r2SCAN meta-GGA run on RbSr2TlI6 [R3] finished: volume per atom = 49.3 Å^3/atom
DFT (PBEsol) run on ordered TaSi0.5Ge1.5 [C2, No. 5] finished: volume per atom = 15.5 Å^3/atom
HSE06 hybrid DFT run on MgRh5 [P-62m] finished: volume per atom = 13.9 Å^3/atom
MACE-MPA-0 (machine-learned potential) run on HfTi2Cu2NiAl3 [Amm2, No. 38] finished: volume per atom = 15.1 Å^3/atom
PET-OMat-S (machine-learned potential) run on K2LiScI3Br3 [Cm] finished: volume per atom = 34.7 Å^3/atom
HSE12s run on NbZr2C [Cmcm, No. 63] finished: volume per atom = 16.6 Å^3/atom
CHGNet 0.3.0 (machine-learned potential) run on BeCdO2 [I-42d, No. 122], pressure: 12 GPa finished: volume per atom = 9.8 Å^3/atom
DFT-LDA run on Mg4ZnSe5 [R-3m] finished: volume per atom = 19.7 Å^3/atom
DFT (PBEsol) run on CdSc2S4 [P-42m, No. 111] finished: volume per atom = 25.4 Å^3/atom
PET-OMAD-S (machine-learned potential) run on Hg3PbSe4 [P-43m] finished: volume per atom = 31.1 Å^3/atom
DFT (PBEsol) run on CGeSi3 [R3m, No. 160] finished: volume per atom = 16.2 Å^3/atom
vdW-DF3-opt1 run on BaSrCuO2Se [I4/mmm, No. 139] finished: volume per atom = 18.7 Å^3/atom